DFT results

According to r²SCAN+rVV10, an isolated AlN(10-10) slab of 6 cation planes built from the P6_3mc wurtzite phase (unpassivated slab, 3×2 in-plane supercell, 1 Y in place of Al per 92 Å², dopants mid-slab) (remark: not checked against measurements) has a mean Y ECoN of 4.0, a mean distance from Y to its bonded neighbours of 2.171 angstrom, an average Bader effective charge of Y of 1.96 e and an average change in the vectors between bonded atoms far from any dopant of 0.01 angstrom.